Formula  Space group  System  Method  Remark  Result
Fe3Si  Fm-3m  Cd substituting for Fe (Cd_Fe) (next to 8 Fe), on 1 of 24 sublattice sites  PBEsol  -  electronic density of states near the Fermi level (within about 0.4 eV) 1.013 states/eV per atom; near-EF spin polarization 14.21 %; highest spin magnetic moment among all atomic sites 2.506 Bohr magnetons
Pb2MgGeSe2S2  C2  -  HSE06  -  calculated electronic band gap 0.70 eV
La2Pd3ZnSn4  C222  Ge substituting for Sn (Ge_Sn) (site 1 of 3), on 1 of 12 sublattice sites  SG4  -  electronic density of states near the Fermi level (within about 0.4 eV) 0.437 states/eV per atom
Ti4MoN4  I4/m  -  vdW-DF-cx  -  electronic density of states near the Fermi level (within about 0.2 eV) 0.316 states/eV per atom
Cd2SnGeAs4 (100)  I-4  9.0 Å thick  PET-OMAD-S (machine-learned potential)  -  surface energy 0.58 J/m²
CaScSe2 (11-20)  R-3m  3.9 Å thick  PET-MAD-S 1.6 (machine-learned potential)  -  surface energy 0.78 J/m²
Ga4N3As  Pm  neutral As vacancy (V_As) (site 1 of 2), 32 atoms/cell  r2SCAN  -  electronic density of states near the Fermi level (within about 0.4 eV) 0.065 states/eV per atom
TeAsCl  P3m1  two-dimensional (2D) nanosheet, 1-layer slab  HSE06+BSE  -  Eb^exc of the direct-exciton ground state 0.515 eV; excitation energy of the lowest-lying bright excitonic state 2.244 eV
hexagonal InGaO3  -  Cr substituting for In (Cr_In), on 1 of 6 sublattice sites  vdW-DF-cx  -  net spin magnetic moment per cell 3 Bohr magnetons; highest spin magnetic moment among all atomic sites 2.823 Bohr magnetons
Mo2S2SeTe  P-6m2  I substituting for Se (I_Se), on 1 of 6 sublattice sites  LDA  doubtful: it includes the strain energy of another functional's geometry  ΔE_sub 1.04 eV
Y3O4Cl  Cmcm  N substituting for O (site 1 of 3), 1 in 16  LDA  doubtful: it includes the strain energy of another functional's geometry  ΔE_sub 5.84 eV
MnFe2Ni (11-20)  P-6m2  6.1 Å thick  PBEsol  doubtful  magnetization M 1.15 μ_B/atom